## magnesium zinc selenide (MgZnSe2) (P3m1, trigonal), (11-20)-oriented surface, 8.2 Å film
DFT (PBEsol) results
⟨dNN⟩: 2.434 angstrom
distance between the top and bottom atomic planes of the slab: 6.694 angstrom
closest atom–atom distance: 2.366 angstrom

## GeSiO4 (I41md), (110) surface, 4.3 Å film
DFT (PBEsol) results
⟨dNN⟩: 1.743 angstrom
distance between the top and bottom atomic planes of the slab: 4.014 angstrom
closest atom–atom distance: 1.706 angstrom

## α-diplatinum silicide, (101)-oriented surface, 9.8 Å film
DFT (PBEsol) results
⟨dNN⟩: 2.396 angstrom
distance between the top and bottom atomic planes of the slab: 7.696 angstrom
closest atom–atom distance: 2.358 angstrom

## Pt-Pd compound Pt4Pd (C2/m, monoclinic), (100)-oriented surface, 4.0 Å film
DFT (PBEsol) results
⟨dNN⟩: 2.675 angstrom
distance between the top and bottom atomic planes of the slab: 2.603 angstrom
closest atom–atom distance: 2.672 angstrom

## molybdenum cobalt sulfide (Mo2CoS4) (C2/m, monoclinic), (100)-oriented surface, 11.3 Å film
DFT (PBE) results
⟨dNN⟩: 2.280 angstrom
distance between the top and bottom atomic planes of the slab: 10.29 angstrom
closest atom–atom distance: 2.201 angstrom

## lithium vanadium molybdenum oxide (Li2VMoO4) (C2/m, monoclinic), (010)-oriented surface, 4.1 Å film
DFT (PBEsol) results
⟨dNN⟩: 1.938 angstrom
distance between the top and bottom atomic planes of the slab: 2.860 angstrom
closest atom–atom distance: 1.893 angstrom

## hafnium tin selenide (HfSn3Se8), sheet
DFT (PBEsol) results
⟨dNN⟩: 2.685 angstrom
thickness t measured between outermost atomic centres: 3.191 angstrom
unit-cell edge length a: 7.575 angstrom
mean interatomic distance between tin and its 6 nearest neighbouring atoms: 2.714 angstrom
mean interatomic distance between hafnium and its 6 nearest neighbouring atoms: 2.677 angstrom

## antifluorite dirubidium selenide, (111)-oriented surface, 13.8 Å film
DFT (PBEsol) results
⟨dNN⟩: 3.436 angstrom
distance between the top and bottom atomic planes of the slab: 11.46 angstrom
closest atom–atom distance: 3.433 angstrom

## h-MgO (P63/mmc), (11-20) surface, 7.0 Å film
DFT (PBEsol) results
⟨dNN⟩: 1.983 angstrom
distance between the top and bottom atomic planes of the slab: 5.246 angstrom
closest atom–atom distance: 1.971 angstrom

## Fe4Ni (C2/m), (100) surface, 5.7 Å film
DFT (PBEsol) results
⟨dNN⟩: 2.362 angstrom
distance between the top and bottom atomic planes of the slab: 4.655 angstrom
closest atom–atom distance: 2.327 angstrom

## Li7Sn2 (Cmmm), (100) surface, 9.7 Å film
DFT (PBEsol) results
⟨dNN⟩: 2.701 angstrom
distance between the top and bottom atomic planes of the slab: 8.420 angstrom
closest atom–atom distance: 2.623 angstrom

## epsilon-Cu3Sn (Pmmn, orthorhombic), (100)-oriented surface, 4.3 Å film
DFT (PBEsol) results
⟨dNN⟩: 2.576 angstrom
distance between the top and bottom atomic planes of the slab: 2.664 angstrom
closest atom–atom distance: 2.517 angstrom

## Cs3BrI2 (Cmmm), (100) surface, 6.3 Å film
DFT (PBEsol) results
⟨dNN⟩: 3.712 angstrom
distance between the top and bottom atomic planes of the slab: 3.405 angstrom
closest atom–atom distance: 3.620 angstrom

## Al2 S1 Se1 (R3m, rhombohedral), sheet, 4 layers
PBE+D3(BJ) results
⟨dNN⟩: 2.382 angstrom
thickness t measured between outermost atomic centres: 28.77 angstrom
mean spacing of neighbouring layers: 7.986 angstrom

## lime (calcia), (110)-oriented surface, 3.4 Å film
DFT (PBE) results
⟨dNN⟩: 2.159 angstrom
distance between the top and bottom atomic planes of the slab: 1.376 angstrom
closest atom–atom distance: 2.159 angstrom

## S1 Se1 Ta4 (P4mm, tetragonal), sheet, 2 layers
PBE+D3(BJ) results
⟨dNN⟩: 2.650 angstrom
thickness t measured between outermost atomic centres: 16.40 angstrom
mean spacing of neighbouring layers: 9.289 angstrom